individual Au atom on the (111) surface of Pd by transition-state theory on r2SCAN+rVV10 with PBEsol's prefactor (remark: this method missed its lab check on barriers; the slab's magnetism may be an artefact) → hop frequency per pathway in the easiest direction at 25 °C 7.7e+09 s⁻¹, hop frequency per pathway in the easiest direction at 100 °C 2.2e+10 s⁻¹
bare AlN(10-10), F atom (in CF; bonded to C) of reacted CF2 (split into CF (on Al and N) and F (on Al)), coverage 1.08 per nm² by HSE06 ΔSCF on r2SCAN+rVV10 geometries (remark: its lab check passed, but had no case like this; other products may be lower) → F 1s XPS binding energy referred to the vacuum level of the surface before adsorption and calibrated to a single measured peak 690.92 eV
amorphous In-Ga-Zn oxide (In:Ga:Zn = 10:1:1), O atom (bonded to 2 In and 1 Ga; to 2 In, 1 Ga and 1 Zn without the defect; 3.07 Å from the defect) at an O vacancy holding one H (charge +1; as H on metal; the missing O was bonded to 3 In; nearest metals In at 2.1 Å, In at 2.3 Å, In at 2.4 Å, In at 2.9 Å and Zn at 3.2 Å) by HSE06 on r2SCAN geometries (remark: such values missed their lab check; a learned potential made the glass) → oxygen-17 quadrupolar coupling C_Q 4.57 MHz
Rh (Fm-3m), interstitial N by DFT (PBEsol) (remark: not checked against measurements) → site energy of N relative to its most favourable site, E_f − E_f,min 0.00 eV
4H-SiC (P63mc), Ti on Si's site next to interstitial N, 4H polytype, charge -1, Cs symmetry, local vibrational mode: the highest of 4, an asymmetric C-N-Si stretch by PBEsol at r2SCAN's lattice → harmonic vibrational wavenumber 1406 1/cm
amorphous InGaZnO4 of low density (5.24 g/cm³), O atom (bonded to 1 In and 2 Ga; 3.14 Å from the defect) at an O vacancy holding one H (charge -1; as H on metal; the missing O was bonded to 1 Ga and 2 Zn; nearest metals Zn at 1.6 Å, Ga at 1.7 Å, Zn at 2.1 Å, Zn at 2.8 Å and Zn at 3.7 Å) by DFT (r2SCAN) (remark: not checked against measurements; a learned potential made the glass; it may ionize in a larger cell; metals trap two of the electrons, and in HSE06 such forms are almost never as stable as charge +1; without the cell's charged background, about 0.2 eV higher per unit of positive charge; with the core hole its sign may differ) → initial-state O 1s binding energy relative to the average for oxygen in the defect-free film 0.06 eV, initial-state O 1s core-level binding energy shift relative to the same atom in the defect-free structure -0.27 eV
β-Si3N4(0001) with 6.0 NH2 and 6.0 NH per nm², band of the antisymmetric deformation of CH3 bonded to C (mixed with the antisymmetric deformation of CH3 bonded to N; scissor of CH2 bonded to C and N; 7 modes per cell) at the reacting site after the step N-H* + Hf(NEtMe)4 → N-Hf(NEtMe)3* + HNEtMe, 1.5 nm² cell by DFT (PBEsol) (remark: not checked against measurements; the product may have lower forms; rough, from few k-points) → IR band intensity per simulation cell (sum over both field directions parallel to the surface) 48 km/mol
gas-phase dissociative electron attachment e⁻ + SiI(OMe)2 → Si(OMe)2 + I⁻ by B2GP-PLYP-D3(BJ)//ωB97X-D3(BJ) (remark: not checked against measurements) → thermodynamic energy threshold E_thr at 0 K -1.56 eV
monoclinic ordered In0.125Al0.875N (Cm), Ca atom occupying an In lattice site (Ca_In), ordered alloy by DFT (r2SCAN) → number of unpaired electrons in the 0 charge state 1, number of unpaired electrons in the -1 charge state 0.0
pair of neutral F and Ar atoms in vacuum, energies in the center-of-mass system, collision at zero impact parameter, lowest state found by scalar-relativistic CCSD(T) (remark: not checked against measurements) → r_min at 1000 eV 0.3593 Å, r_min at 3000 eV 0.2203 Å
polar orthorhombic (Pca21) HfO2 with Gd on 6.25% of the cation sites, Ti on 3.12% of the cation sites and compensating vacancies on 1.56% of the O sites, stress-free, one quasi-random Hf29Gd2TiO63 cell by DFT (r2SCAN) (remark: not checked against measurements) → mean optical dielectric constant 4.71
H-terminated Si(111) (one H per surface Si atom), etch step (*Si)GeH2Cl + HCl(g) → *SiH + GeH2Cl2(g) (HCl breaking the last Ge-Si back bond), A_cell = 1.15 nm² by RPBE//r2SCAN+rVV10 (remark: not checked against measurements) → reactant adsorption energy (negative if bound) -0.01 eV, E_rxn (non-interacting products minus non-interacting reactants) -0.46 eV, adsorbed product complex energy with respect to the isolated reactants -0.32 eV, desorption energy of the gas-phase product -0.14 eV
bare Ru(0001) versus amorphous SiO2 with 4.1 OH per nm², initial uptake of pentakis(dimethylamido)tantalum after the inhibitor acetylacetone (enol) (100 Pa; a layer with a one-molecule gap in each cell wherever it stays), precursor at 10 Pa by transition-state theory on rev-vdW-DF2//r2SCAN+rVV10 (no better than guessing on published processes) (remark: this method missed its lab check on sticking probabilities; first steps on ideal surfaces, not a film's selectivity; one patch of a glass that a learned potential made; the slab has a lower form; this approach missed its lab check on selectivity) → log10 of the uptake rate ratio of Ru(0001) to SiO2 at 150 °C -5.6, log10 of the uptake rate ratio of Ru(0001) to SiO2 at 250 °C -6.6, log10 of the uptake rate ratio of Ru(0001) to SiO2 at 350 °C -7.2
N at the Σ3 (112)[1-10] coherent twin boundary in bcc Mo, interstitial dopant, areal concentration 1.37×10¹⁸ m⁻² by DFT (r2SCAN) → shortest N–Mo interatomic distance 2.02 Å, Bader-analysis charge state of the nitrogen solute (negative = electrons gained) -1.55 e, additional expansion perpendicular to the boundary plane vs. the clean boundary 0.06 Å
Zr on W's site in free-standing monolayer 2H-WSe2 by hybrid DFT (HSE06) (remark: such values missed their lab check) → trap level E_t − E_v (−/2−) 1.55 eV, trap depth E_c − E_t (−/2−) 0.52 eV, ε(-1/-2) − E_vac -3.92 eV
threefold-coordinated N with a dangling bond (bonded to two Si and one Ga) near Si3N4/GaN interfaces on polar GaN faces, 1.1 Å into the amorphous Si3N4 from interface 1, the Ga face, (0001), of GaN against Si3N4, total charge 0, reaction: N-H + H′2 → N-H′ + HH′ by DFT (r2SCAN) (remark: one path at one site in one model; not checked against measurements) → E(initial) w.r.t. isolated passivated site (q = 0) + gas-phase H2 0.82 eV, ΔE_TS relative to a lone neutral passivated DB and H2 gas 3.78 eV, ΔE of the final state (reference: passivated site alone at q = 0 and free H2) 0.82 eV